Computed values

Zr4C2BiP in P-6m2; r²SCAN; hyperbolic bandwidth: 0.01 eV; average imaginary part of the interband relative permittivity (800–2500 nm): 41
La₂AgSn₃ in Fmmm, No. 69; r²SCAN; absorptive part of the interband relative permittivity at 3 eV: 15; absorptive part of the interband relative permittivity at 5 eV: 7.5
Rb2LiUCl6 in Fm-3m; r2SCAN+U; mean atomic volume: 29.6 A^3/atom
Sr₂(CN₂)BrCl in Cm, No. 8; r²SCAN; electron effective mass for density of states calculations: 0.47 m_e; Nc at 300 K: 8.1e+18 cm⁻³; energy separation between the two lowest conduction bands: 0.63 eV; hole effective mass mh*: 3.0 m_e; density of states effective mass of holes: 5.4 m_e; 300 K effective density of valence-band states NV: 3.1e+20 cm⁻³
SnICl in Pnma, No. 62; r2SCAN+rVV10; bulk modulus B: 16 GPa
CeO in Fm3̄m, No. 225; r2SCAN+U; absorptive part of the interband relative permittivity at 0.5 eV: 44; absorptive part of the interband relative permittivity at 0.75 eV: 21; absorptive part of the interband relative permittivity at 1 eV: 9.2; absorptive part of the interband relative permittivity at 1.25 eV: 14; absorptive part of the interband relative permittivity at 1.5 eV: 11; absorptive part of the interband relative permittivity at 2 eV: 5.7
Ti₂Pd₉Pt in P4/mmm, No. 123; r²SCAN; CIELAB lightness L*: 85; CIE a*: -1; b* value: 2; C*: 2
NbFe₂Ru in F4̄3m, No. 216; r2SCAN with spin–orbit coupling; spin magnetization: 1.07 T
CuZn(SeO₃)₂ in P2₁/c, No. 14; HSE06; calculated smallest direct band-gap energy Eg,dir: 3.43 eV
Nb5Co in Cmmm; r²SCAN; Co magnetic moment: 1.54 μ_B
YCu₄Al in Cmmm, No. 65; r²SCAN; reflectivity at 450 nm: 40 %; reflectivity at 550 nm: 63 %; reflectivity at 633 nm: 74 %; reflectivity at 650 nm: 76 %
Li₃Nd₂YSe₆ in C2/m, No. 12; r²SCAN; effective mass of holes along c*: 0.34 m_e; hole effective mass along the b axis: 1.9 m_e; a-axis hole mass mh,a: 1.9 m_e